First-principles data

Within PET-MAD-S 1.6 (machine-learned potential), Si5C3 [Cm] (+0.75% shear strain between [001] and [010]) is found to have a strain energy of 0.249 meV/atom and a shearing stress of 0.931 GPa.
Hf2SnSiO8 [I-4m2] (+2.4% uniaxial strain along [110]) was studied in PET-OMAD-S (machine-learned potential), where its strain energy equals 2.733 meV/atom and its tension-positive uniaxial stress equals 3.130 GPa.
ScYAl2O6 [P-3m1] was studied in MACE-MPA-0 (machine-learned potential), where its lowest zone-center optical phonon frequency (negative if imaginary) equals 120.7 cm-1.
Within PBE, Ga3AlN4 [Pm] (at 4 GPa) is found to have a CBM effective mass of 0.22 m_e.
Within PBEsol, Sr2OI2 [Cmmm] is found to have an enthalpy of formation of -2.08 eV per atom.
Within GFN1-xTB (tight binding), Sn3Si5 [P-43m] (+2.4% uniaxial strain along [111]) is found to have a lowest zone-center optical phonon frequency (negative if imaginary) of 45.84 cm-1.
KBiO2 [P63/mmc] was studied in PBE (remark: doubtful), where its average DOS within approximately ±0.2 eV of the Fermi level equals 0.089 states/eV per atom.
Within PBEsol, Y2InN3 [P-3m1] (at 10 GPa) is found to have a lowest zone-center optical phonon frequency (negative if imaginary) of 110.8 cm-1 and a relative permittivity εr (electronic contribution, averaged over directions) of 9.057.
Ba2SnTiO6 [P4/mmm] (+1% biaxial strain in the (110) plane) was studied in rigid-ion Morse (force field), where its strain energy equals 2.684 meV/atom and its mean in-plane stress σ∥ (positive = tensile) equals 3.152 GPa.
CoAgCuPd [P3m1] (+0.8% biaxial strain in the (0001) plane) was studied in PBE, where its magnetization M equals 0.50 μB per atom.
Within PBE, ZrMo2Nb2N5 [Imm2] is found to have a volume per atom of 10.9 Å³/atom.
Within r2SCAN, Sr2BiTaO6 [Pmm2] is found to have a volume per atom of 16.8 Å³/atom.
zinc metagermanate [R3m] was studied in rev-vdW-DF2, where its volume per atom equals 11.9 Å³/atom.
CdZnSeTe [P3m1] (+1% biaxial strain in the (0001) plane, other dimensions held) was studied in WC, where its computed band gap Eg equals 0.00 eV.
Mn2AlAs3 [P-6m2] (on the lattice of Sc2AlAs3) was studied in PBEsol, where its average DOS within approximately ±0.2 eV of the Fermi level equals 0.585 states/eV per atom, its spin polarization near the Fermi level equals 6.01 % and its max. atomic spin moment ms equals 3.481 μ_B.
Zn5S4Te [I-4m2] was studied in Stillinger-Weber (force field), where its lowest zone-center optical phonon frequency (negative if imaginary) equals 52.03 cm-1.